Simulation summary

compound & case & functional & remark & result \\
\hline
α-cristobalite SiO$_{2}$(101) with a single-silanol density of 4.9 nm⁻² & reaction O-Ta(NMe2)4* + H2S → O-Ta(NMe2)3(SH)* + HNMe2 (co-reactant's ligand exchange; following O-H* + Ta(NMe2)5 → O-Ta(NMe2)4* + HNMe2; the grafted Ta is bonded to one O of the surface), 1.63 nm² supercell & transition-state theory on HSE06-D3(BJ)//r2SCAN+rVV10 with a ωB97M-V cluster correction & r2SCAN+rVV10 missed its lab check on barriers; a lower path may exist & log10 of the rate constant (s⁻¹) for reaction from the adsorbed state at 300 °C 9.5; log10 of the rate constant (s⁻¹) for reaction from the adsorbed state at 400 °C 9.7 \\
H-covered Si(001)-(2×1) with rebonded SB step edges, apart from the reacting sites & reaction C2H4(g) → C2H4* (addition to dangling bonds; one C atom bonds to each site) at the two atoms of the upper terrace's last dimer (bare Si and bare Si), 4.73 nm² surface cell & transition-state theory on HSE06-D3(BJ)//r2SCAN+rVV10 with a ωB97M-V cluster correction & r2SCAN+rVV10 missed its lab check on barriers & log10 of the rate constant in s⁻¹ from the adsorbed state at 800 °C 11.9; log10 of the rate constant in s⁻¹ from the adsorbed state at 1000 °C 12.0 \\